DFT results

tetragonal TiAl3(112) contact on orthorhombic TlF(100) by r2SCAN+rVV10 with HSE06 band edges (remark: this method failed a lab check: a barrier's change between two metals on one substrate) → electron barrier 0.782 eV, hole barrier 2.71 eV
cubic Pd(110) contact on orthorhombic GeSe(001), coincidence cell 3 by r2SCAN+rVV10 with HSE06 band edges (remark: this method failed a lab check: a barrier's change between two metals on one substrate) → electron barrier 0.781 eV, hole barrier 0.551 eV
cubic TiC(100) contact on orthorhombic YCuS2(100) by r2SCAN+rVV10 with HSE06 band edges (remark: this method failed a lab check: a barrier's change between two metals on one substrate) → electron barrier 1.24 eV, hole barrier 1.41 eV
cubic NbN(100) contact on orthorhombic OsAs2(101) by r2SCAN+rVV10 with HSE06 band edges (remark: this method failed a lab check: a barrier's change between two metals on one substrate) → electron barrier 1.01 eV, hole barrier 0.247 eV
cubic Al(111) contact on tetragonal Ca3BN3(110) by r2SCAN+rVV10 with HSE06 band edges (remark: this method failed a lab check: a barrier's change between two metals on one substrate) → electron barrier -0.0125 eV, hole barrier 1.30 eV
Mo(110) on BaF2(110) (fluorite structure) by r2SCAN+rVV10 with HSE06 band edges → electron barrier 2.70 eV
cubic LaSe(100) contact on rhombohedral BaSiF6(10-10) by r2SCAN+rVV10 with HSE06 band edges (remark: this method failed a lab check: a barrier's change between two metals on one substrate) → electron barrier 1.96 eV, hole barrier 8.36 eV
TiN/Ga2AsP(110) interface by r2SCAN with HSE06 band edges (remark: this method failed a lab check: a barrier's change between two contacts on one III–V crystal; this method failed a lab check: a barrier's change between two nitrides or other such compounds on Si or Ge) → electron barrier 0.701 eV, hole barrier 1.11 eV